Simulation summary

crystal & system & method & remark & result \\
\hline
Cl_ad on the Si-terminated CoSi₂(111) slab already bearing 5.4 CH₃ adsorbates per nm² & 1.12 nm² of surface per periodic cell & optB88-vdW//rev-vdW-DF2 & the same calculation in rev-vdW-DF2 missed its lab check on clean surfaces; the surface itself rearranges; the layer rearranges into a lower form than its reference & adsorption energy, with more negative values meaning stronger binding -3.75 eV; adsorption energy relative to that on the clean surface (positive = destabilized) -0.59 eV \\
Ge–O rupture in Ge(GeH₃)₂(OH)–OGeH₃ by HF in aqueous medium (cluster model, native GeOx) & 3 extra explicit H2O, [etchant] = 1 M, associative pathway & LC-ωPBE-D3(BJ)/SMD//B3LYP-D4 & this method missed its lab check; the change with temperature is unreliable & decadic logarithm of the Eyring–Polanyi rate per bond in s⁻¹ at 80 °C with etchant at 1 mol dm⁻³ 3.7 \\
silicon (100) surface (2×1) whose dimers each carry one hydrogen atom and one OH group, with all the groups on the same side of the row & N atom (in a molecule with no bond to the surface; bonded to 3 C; accepting an H bond from O) of intact adsorbed NEt3, coverage 0.85 × 10¹⁴ cm⁻² & HSE06 ΔSCF on r2SCAN+rVV10 geometries & the surface is metastable, as it has a lower form & EB(N 1s) (adsorbate-free surface E_vac = 0, calibrated to one experimental line) 404.18 eV \\
O out-diffusion at the Ti(0001) surface & 1.9 O atoms/nm², from the lowest-energy site at a depth of 2.15–4.3 Å to the lowest-energy site within 2.15 Å below the surface & r2SCAN+rVV10 on rescaled rev-vdW-DF2 geometries & the same calculation in rev-vdW-DF2 missed its lab check; magnetic, but relaxed without spin; a lower route may have been missed & overall ΔE‡ (no ZPE correction) 2.32 eV \\
amorphous In2O3 & O atom (bonded to 4 In; 2.34 Å from the defect) at interstitial H (charge +1; as a hydroxyl; nearest metals In at 2.5 Å, In at 2.6 Å, In at 2.6 Å, In at 3.0 Å and In at 3.4 Å) & r²SCAN & such values missed their lab check; a learned potential made the glass; the sign means little, as η is near 1 & nuclear quadrupole coupling constant C_Q of ¹⁷O 1.24 MHz; η (EFG) 0.99 \\
the reaction Ir(C2H4)2(acac)* → Ir(CH3C(O)CC(CH3)O)(C2H4)2* + H* on Ir(111) precovered with 2.5 acac per nm² & 1.61 nm² cell, acac: acetylacetonate & rev-vdW-DF2 & this method missed its lab check on clean surfaces' barriers; the barrier may be far too high, as the path may not begin at the reactant's lowest pose; any barrier to entering the layer is left out & transition-state energy relative to the gas-phase reactant 0.30 eV \\
reaction 5 MoF5(g) + 34/3 SiH3CH3(g) → Mo5Si3(s) + 25/3 SiF3CH3(g) + 31/2 H2(g) + 3 CH4(g) & - & ωB97M-V with measured sublimation enthalpies and rev-vdW-DF2's formation energy of the solid & this method missed its lab check & enthalpy of reaction at 298 K -42.92 eV \\
planar-constrained hexagonal h-GaN with 8.33% of the cations replaced by Mg and 8.33% by Zr & epitaxial constraint: wurtzite-phase (0001), biaxial strain +2%, single quasirandom configuration, Ga₄₀Mg₄Zr₄N₄₈ & HSE06 on r2SCAN+rVV10 geometries & this method missed its lab check & calculated band-gap energy (counting any defect levels) 2.68 eV \\
reaction IrF* → Ir* + F* on Al/Ir-terminated IrAl(110) precovered with 15.6 Al per nm² & 1.02 nm² of surface per periodic cell & harmonic transition-state theory on optB88-vdW//rev-vdW-DF2 & the same calculation in rev-vdW-DF2 missed its lab check on clean surfaces' barriers; the surface itself rearranges; no saddle, as the path falls straight to the products & lg(k_rev/s⁻¹) at 300 °C, site-normalised, unit coverages 3.3 \\
CH₂NH₂(a) → CH₂NH(a) + H(a) on the Al-terminated (100) face of NiAl & - & harmonic transition-state theory on r2SCAN+rVV10//rev-vdW-DF2 & the same calculation in rev-vdW-DF2 missed its lab check on barriers & log10 of the rate constant of the forward reaction in s⁻¹ at 200 °C 4.0; log10 of the rate constant of the forward reaction in s⁻¹ at 300 °C 5.6; log10 of the rate constant of the forward reaction in s⁻¹ at 400 °C 6.8; lg(k_rev/s⁻¹) at 300 °C, site-normalised, unit coverages 0.4 \\
GaN (gallium nitride) & F–Ge complex (Fᵢ–Ge_{Ga}), charge 0, Cs symmetry, local vibrational mode: the 6th highest of 8 found about its light atoms, mainly a stretch of Ge-F, in a phonon gap & r²SCAN & further local modes may be missing & angle between the c axis and the displacement of the defect F atom 80 degrees \\
amorphous oxide of In and Zn in the atomic ratio 1:1 & O atom (bonded to 1 In and 3 Zn; 2.99 Å from the defect) at interstitial H (charge -1; as a hydroxyl; nearest metals Zn at 2.4 Å, Zn at 2.5 Å, Zn at 2.8 Å, Zn at 2.8 Å and Zn at 2.8 Å) & LAK on r2SCAN geometries & such values missed their lab check; a learned potential made the glass; it may ionize in a larger cell; metals trap two of the electrons, and in HSE06 such forms are almost never as stable as charge +1 & nuclear quadrupole coupling constant C_Q of ¹⁷O -2.49 MHz \\